DFT results

| compound | space group | system | functional | Seebeck coefficient α for a doping density of 1e+18/cm³ at 600 K [μV K⁻¹] | Seebeck coefficient α for a doping density of 1e+19/cm³ at 600 K [μV K⁻¹] | Seebeck coefficient α for a doping density of 1e+20/cm³ at 600 K [μV K⁻¹] | Seebeck coefficient α for a doping density of 1e+21/cm³ at 600 K [μV K⁻¹] |
|---|---|---|---|---|---|---|---|
| Ba1 Cl4 Zn1 | No. 60 | holes | r2SCAN + spin-orbit coupling | 742 | 544 | 350 | 178 |
| Ca5As3F | I4/mcm | electrons | r2SCAN + spin-orbit coupling | -628 | -430 | -240 | -87 |